DFT results

Formula  Space group  Functional  Result
Zr3Rh4Si4  Immm, no. 71  r²SCAN  Rh–Si nearest-neighbor distance 2.37 Å; Zr–Si nearest-neighbor distance 2.83 Å
InCr5S8  P1, no. 1  r²SCAN  avg. Bader charge (In) 0.73 e; avg. Bader charge (Cr) 1.39 e; avg. Bader charge (S) -0.96 e
RbCuMnCl5  C2/c, no. 15  r2SCAN+U+rVV10  theoretical smallest valence-to-conduction band separation at the same k-point 0.21 eV
MnPd4  I4/m  r²SCAN  C16 -29.8 GPa